DFT results

With evGW0@r2SCAN, we obtain for monoclinic CH<sub>2</sub>Br<sub>2</sub> (space group No. 15) a theoretical band gap of 7.6 eV. Calculations on trigonal Hf<sub>2</sub>VS<sub>2</sub>Se<sub>4</sub> (space group No. 156) (constrained to the Hf<sub>2</sub>TaS<sub>2</sub>Se<sub>4</sub> lattice) with r2SCAN+rVV10 yield a theoretical band gap of 0.0 eV. Calculations on tetragonal UPb (space group No. 141) with DFT-HSE06 yield a theoretical band gap of 0.0 eV. With revM06, we obtain for orthorhombic Ca<sub>2</sub>CdAsBi (space group No. 36) a theoretical band gap of 2.2 eV. Calculations on monoclinic C<sub>6</sub>F<sub>4</sub>I<sub>2</sub> (space group No. 14) with DFT (LDA) yield a theoretical band gap of 2.7 eV. With DFT-HSE06, we obtain for Ru3Mo4 (space group I4/mmm) a theoretical band gap of 0.0 eV. With SOGGA, we obtain for Ti5Pt3Ni2Ge5 (space group C2) (at 15 GPa) a theoretical band gap of 0.7 eV. Calculations on monoclinic PbH<sub>3</sub>BCl<sub>5</sub>NSi (space group No. 11) with B3LYP yield a theoretical band gap of 6.1 eV. With evGW0@r2SCAN, we obtain for α-Zn3P2 (space group P42/nmc) (-3% biaxial strain in the (001) plane) a theoretical band gap of 0.8 eV. In experiments on unstrained Zn3P2 (P42/nmc), the band gap is 1.5 eV (300 K, direct). With DFT (LDA), we obtain for rhombohedral In<sub>4</sub>B<sub>3</sub>N<sub>6</sub>P (space group No. 160) a theoretical band gap of 0.0 eV. With DFT-HSE06, we obtain for trigonal RuAl<sub>5</sub> (space group No. 164) a theoretical band gap of 0.0 eV. Calculations on trigonal Sr<sub>2</sub>SH<sub>2</sub> (space group No. 164) with DFT-HSE06 yield a theoretical band gap of 2.8 eV. With PBEsol+DMFT, we obtain for cubic MnAg<sub>2</sub>Sn (space group No. 225) (constrained to the MnPd<sub>2</sub>Sn lattice) a theoretical band gap of 0.0 eV. With DFT-HSE06, we obtain for W2Ru5Al (space group Amm2) (on the lattice of W2Ru5Co) a theoretical band gap of 0.0 eV. With PBEsol+D3(BJ), we obtain for Zn2AlNSe2 (space group Cmc2_1, orthorhombic) a theoretical band gap of 1.9 eV. With DFT-HSE06, we obtain for Cu3Au-type TiIr<sub>3</sub> (at 4 gigapascals) a theoretical band gap of 0.0 eV. Calculations on cubic Cd<sub>3</sub>ZnSe<sub>4</sub> (space group No. 215) (constrained to the Cd<sub>3</sub>ZnS<sub>4</sub> lattice) with MS-PBEl yield a theoretical band gap of 1.3 eV. Calculations on triclinic P<sub>4</sub>SeO<sub>7</sub> (space group No. 2) (at 6 gigapascals) with HSE06+D3(BJ) yield a theoretical band gap of 3.9 eV. With HSE06@PBE, we obtain for orthorhombic BaGa<sub>2</sub>Te<sub>4</sub> (space group No. 66) (constrained to the SrGa<sub>2</sub>Te<sub>4</sub> lattice) a theoretical band gap of 1.1 eV. Calculations on monoclinic Cs<sub>2</sub>CaMn<sub>2</sub>Te<sub>4</sub> (space group No. 12) (+2.4% (010) biaxial strain) with vdW-DF-cx yield a theoretical band gap of 1.3 eV. Calculations on TeAs2 (space group P-3m1) (+1.5% uniaxial strain along [1-100]) with rev-vdW-DF2 yield a theoretical band gap of 0.0 eV. Calculations on HgZnSSe (space group P3m1) with DFT-PBEsol (remark: doubtful: the gap is so narrow that the bands may be crossed or inverted) yield a theoretical band gap of 0.1 eV. Calculations on triclinic Zr<sub>3</sub>S<sub>2</sub>Te<sub>2</sub>Se<sub>2</sub> (space group No. 1) (P1 ordering, 60% unlike pairs) with GAM yield a theoretical band gap of 0.2 eV. Calculations on C12H8AuN5O3 (space group No. 5) (ε_biax = +0.75% in the (001) plane) with HSE06+D3(BJ) yield a theoretical band gap of 2.4 eV.